At the BLYP level, Sb$_{2}$IrCoO$_{6}$ (P4mm) shows a density of electronic states g(E) within roughly 0.2 eV on either side of the Fermi level of 0.692 states/eV per atom, a spin polarization near E$_{F}$ of -46.42 % and a largest local spin magnetic moment μ$_{spin}$ of 2.052 μ_B.
At the DFT (PBE) level, HfNb$_{2}$CN$_{2}$ (P$\bar{3}$m1) (on the lattice of TiNb2CN2) shows a density of electronic states g(E) within roughly 0.2 eV on either side of the Fermi level of 0.340 states/eV per atom, a directionally averaged bare plasma frequency of 7.431 eV, a basal-plane Drude plasma energy ħω_p of 7.606 eV, a bare c-axis plasma frequency ω$_{p}$,c of 7.069 eV, a bulk resistivity × MFP, directional mean of 7.470 10⁻¹⁶ Ω m² and a resistivity–mean free path product in the basal plane of 7.127 10⁻¹⁶ Ω m².
At the DFT (PBEsol) level, gold lead silicide (AuPb$_{2}$Si$_{2}$) (Aea2) (remark: doubtful) shows a density of electronic states g(E) within roughly 0.2 eV on either side of the Fermi level of 0.421 states/eV per atom.
According to r2SCAN meta-GGA, TiOCl (Pmmn) (-1.5% biaxial strain in the (001) plane) has a density of electronic states g(E) within roughly 0.2 eV on either side of the Fermi level of 0.503 states/eV per atom.
At the DFT-LDA level, tin sulfide (SnS) (P6$_{3}$mc) shows a density of electronic states g(E) within roughly 0.2 eV on either side of the Fermi level of 0.114 states/eV per atom.
According to WC, Hf$_{3}$TiCN$_{3}$ (P4mm) (+2% biaxial strain in the (110) plane) has a density of electronic states g(E) within roughly 0.2 eV on either side of the Fermi level of 0.317 states/eV per atom.
At the RPBE+SOC level, ScNbN$_{2}$Br$_{2}$ (P$\bar{6}$m2) shows a density of electronic states g(E) within roughly 0.2 eV on either side of the Fermi level of 0.732 states/eV per atom.
According to DFT (PBE), intermetallic HgGa$_{2}$ (I4/mcm) (on the lattice of AuGa2) has a density of electronic states g(E) within roughly 0.2 eV on either side of the Fermi level of 0.364 states/eV per atom.
According to DFT-LDA, PtNi$_{3}$GeSi$_{3}$ (Pm) (+4.5% shear strain between [010] and [100]) has a density of electronic states g(E) within roughly 0.2 eV on either side of the Fermi level of 0.299 states/eV per atom, a strain-induced change in total energy of 9.340 meV/atom and a shear stress τ of 5.203 GPa.
At the DFT-LDA level, Ta$_{2}$SiGe (Pmmm) shows a density of electronic states g(E) within roughly 0.2 eV on either side of the Fermi level of 0.428 states/eV per atom.
At the rVV10 level, SnHgTiTe4 (R3m) shows a density of electronic states g(E) within roughly 0.2 eV on either side of the Fermi level of 0.536 states/eV per atom, a spin polarization near E$_{F}$ of 53.79 % and a largest local spin magnetic moment μ$_{spin}$ of 0.425 μ_B.
According to AM05, SbTe (Fm$\bar{3}$m) (started as R-3m) (remark: doubtful) has a density of electronic states g(E) within roughly 0.2 eV on either side of the Fermi level of 0.658 states/eV per atom.
According to DFT (PBE), L12 Fe$_{3}$Ni (at 3 GPa) has a density of electronic states g(E) within roughly 0.2 eV on either side of the Fermi level of 1.134 states/eV per atom, an average electron speed at the Fermi level of 2.708 10⁵ m/s and a largest local spin magnetic moment μ$_{spin}$ of 2.615 μ_B.
According to DFT (PBEsol), B2 AuZn has a density of electronic states g(E) within roughly 0.2 eV on either side of the Fermi level of 0.231 states/eV per atom, an average electron speed at the Fermi level of 14.83 10⁵ m/s and a melting temperature T$_{m}$ of 832.2 K. Experiment gives it a melting point of 760 °C.
At the DFT (PBEsol) level, intermetallic TiMnGa$_{2}$ (Cmmm) (+1.5% biaxial strain in the (001) plane) shows a density of electronic states g(E) within roughly 0.2 eV on either side of the Fermi level of 0.685 states/eV per atom, a spin polarization near E$_{F}$ of 7.82 %, a largest local spin magnetic moment μ$_{spin}$ of 2.593 μ_B, a strain-induced change in total energy of 3.577 meV/atom and a ⟨σ$_{∥}$⟩ (tension positive) of 2.551 GPa.
According to DFT-LDA, intermetallic Fe$_{2}$PtNi (Pmm2) has a density of electronic states g(E) within roughly 0.2 eV on either side of the Fermi level of 0.904 states/eV per atom, an average electron speed at the Fermi level of 2.855 10⁵ m/s, a spin polarization near E$_{F}$ of -31.37 % and a largest local spin magnetic moment μ$_{spin}$ of 2.587 μ_B.
At the AM05 level, indium bismuth sulfide (InBiS$_{2}$) (P$\bar{6}$m2) (at 6 GPa) shows a density of electronic states g(E) within roughly 0.2 eV on either side of the Fermi level of 0.281 states/eV per atom and an average electron speed at the Fermi level of 4.907 10⁵ m/s.
At the DFT (PBE) level, intermetallic TaNb (Cmmm) (+0.75% shear strain between [010] and [001]) shows a density of electronic states g(E) within roughly 0.2 eV on either side of the Fermi level of 1.435 states/eV per atom, an average electron speed at the Fermi level of 5.234 10⁵ m/s, a strain-induced change in total energy of 0.169 meV/atom and a shear stress τ of 0.409 GPa.
According to DFT (PBE), Hf2CoPtSi4 (Pm) (+3% biaxial strain in the (001) plane) has a density of electronic states g(E) within roughly 0.2 eV on either side of the Fermi level of 0.429 states/eV per atom.
At the r2SCAN+rVV10 level, VHfSSe3 (P3m1) (+2% uniaxial strain along [11-20]) shows a density of electronic states g(E) within roughly 0.2 eV on either side of the Fermi level of 0.236 states/eV per atom, a spin polarization near E$_{F}$ of 67.72 % and a largest local spin magnetic moment μ$_{spin}$ of 1.424 μ_B.
According to DFT-LDA, hafnium zirconium niobium nitride (HfZrNbN$_{3}$) (I4mm) (+2% biaxial strain in the (110) plane, other dimensions held) (remark: doubtful: the average over energy may be far from the value at the Fermi level itself, and can even change the other way) has a density of electronic states g(E) within roughly 0.2 eV on either side of the Fermi level of 0.332 states/eV per atom.
According to LAK, MgZnGeSb$_{2}$ (P$\bar{6}$m2) (at 1 GPa) has a density of electronic states g(E) within roughly 0.2 eV on either side of the Fermi level of 0.335 states/eV per atom.
According to DFT (PBEsol), zirconium tungsten titanium nitride (ZrWTi$_{2}$N$_{4}$) (P$\bar{3}$m1) has a density of electronic states g(E) within roughly 0.2 eV on either side of the Fermi level of 0.548 states/eV per atom.
According to r2SCAN meta-GGA, hafnium aluminum nitride (Hf$_{2}$AlN$_{3}$) (Immm) (at 12 GPa) has a density of electronic states g(E) within roughly 0.2 eV on either side of the Fermi level of 0.207 states/eV per atom.